CsBC (space group P6_3/mmc) by DFT-PBEsol -> bulk modulus 113 GPa
Hg5S2Se3 (space group Imm2) by mBJ (remark: doubtful: the gap is so narrow that the bands may be inverted) -> directional harmonic mean hole mass ⟨1/m_h*⟩⁻¹ 0.090 m_e
Cu2HgSnSeSTe2 (space group P1) by DFT-HSE06 -> ΔH_mix relative to Cu2HgSnSe2Te2 (C2) and Cu2HgSnS2Te2 (C2) 0.433 meV atom⁻¹
La2Co8AlGa (space group Immm) by SevenNet-l3i5 (machine-learned potential) (remark: doubtful: it relaxed to a cell whose proportions differ from the given one's by over 8%) -> modulus of rigidity (Hill average) 39.22 GPa, VRH-averaged elastic modulus E 105.2 GPa, maximum zone-centre phonon frequency ω_max of the modelled cell 320.0 cm-1, ΔH_mix relative to LaCo4Al (Cmmm) and LaCo4Ga (Cmmm) -0.093 meV atom⁻¹, Poisson's ratio (Voigt–Reuss–Hill average) 0.341, polycrystalline longitudinal elastic wave velocity v_l 4.536 km/s